Task: estimate the DFT (r2SCAN) result for tetragonal Ta$_2$MnFe (P4/mmm).
Answer: mean atomic volume 14.2 Å³ per atom

Task: estimate the r2SCAN+rVV10 result for orthorhombic Sr$_2$CaAs$_2$ (Ibam).
Answer: first-order pressure coefficient of the electronic gap 62.8 meV/GPa, calculated slope of E$_g$ versus the natural logarithm of volume -2.39 eV, calculated slope of the minimum direct gap vs. ln(V/V$_0$) 2.29 eV and inverse volume compressibility 38.1 GPa

Q: What does DFT (r2SCAN) give for orthorhombic BaMg$_3$In$_3$ (Pmmn)?
A: The N_5d(E$_F$) of Ba in states/(eV·Ba atom) is 0.42, the N_5s(E$_F$) of In in states/(eV·In atom) is 0.039 and the N_5p(E$_F$) of In in states/(eV·In atom) is 0.54.

Q: What does DFT (r2SCAN) give for Y3Ir2PdIn3 (P-62m)?
A: The colour parameter L* is 76, the CIELAB a* (+ red, − green) is -3, the yellowness (b*) is -1 and the metric chroma C*$_{ab}$ is 4.

Q: What does r2SCAN+rVV10 give for monoclinic Tl$_3$Pb$_2$NpSe$_6$ (C2/m)?
A: The average volume of thallium atoms by Bader partitioning is 30.7 Å³, the average volume of lead atoms by Bader partitioning is 25.7 Å³, the average volume of neptunium atoms by Bader partitioning is 20.0 Å³ and the average volume of selenium atoms by Bader partitioning is 32.3 Å³.

Q: What does DFT (r2SCAN) give for monoclinic Ca$_2$PdPt$_2$ (C2/c)?
A: The width of the energy range where the principal components of Re ε differ in sign is 0.00 eV and the average interband dielectric loss factor ε″ over the 800–2500 nm band is 25.

Q: What does DFT (r2SCAN) give for La2IrCu3Sn4 (P-4m2)?
A: The DOS(E$_F$) (with SOC) is 0.48 per eV per atom.

Q: What does DFT (r2SCAN) give for cubic HfPtZn$_2$ (F$\bar{4}$3m)?
A: The unscreened free-carrier plasma energy ħω_p is 3.58 eV, the lowest bulk plasmon energy is 14.09 eV, the plasmonic quality factor −ε$_1$/ε$_2$ at 633 nm is 0.32, the solar absorptivity of the opaque material is 47 %, the light transmittance τ$_v$ of a 10 nm layer is 33 % and the average interband dielectric loss factor ε″ over the 800–2500 nm band is 24.